We ran LDA on a sheet of tin oxide (SnO$_2$) and found that its average in-plane Young's modulus Y$_{2D}$ is 128.0 N/m.

We ran GGA-PBEsol on a sheet of gallium nitride (GaN) and found that its average in-plane Young's modulus Y$_{2D}$ is 112.8 N/m.

When a sheet of ScBiSe2Te is calculated with GGA-PBE, the average in-plane Young's modulus Y$_{2D}$ is 62.36 N/m.

When a sheet of Sb$_2$Te$_3$ is calculated with PET-OMAD-S (machine-learned potential), the average in-plane Young's modulus Y$_{2D}$ is 40.33 N/m.

We ran GGA-PBEsol on a sheet of zirconium sulfide (ZrS$_2$) and found that its average in-plane Young's modulus Y$_{2D}$ is 75.42 N/m.

We ran PBEsol+D3(BJ) on a sheet of ordered In$_{0.5}$Ga$_{0.5}$Te and found that its average in-plane Young's modulus Y$_{2D}$ is 52.36 N/m.

When a sheet of zinc tin sulfide (ZnSnS$_2$) is calculated with r²SCAN, the average in-plane Young's modulus Y$_{2D}$ is 64.54 N/m.

When a sheet of BiSbTe$_3$ is calculated with r²SCAN+D3(BJ), the average in-plane Young's modulus Y$_{2D}$ is 59.48 N/m.